Calculated properties

dried amorphous SiO$_2$ surface with strained, exposed Si and a free OH density of 1.4 nm⁻², C atom (in C9H24N3Zr; bonded to 2 H, N and C; C-N 1.45 Å, C-C 1.53 Å; one of 2 alike) of reacted Zr(NEtMe)4 (split into C9H24N3Zr (on O and Si) and C3H8N (on Si)), at a coverage of 0.69/nm²; HSE06 ΔSCF on r2SCAN+rVV10 geometries (remark: its lab check passed, but had no case like this; one small patch, and a learned potential made the glass; the surface is metastable, as it has a lower form; other products may be lower); C 1s core-level binding energy (CLBE, from the surface's pre-adsorption vacuum level, aligned to one measured peak): 291.23 eV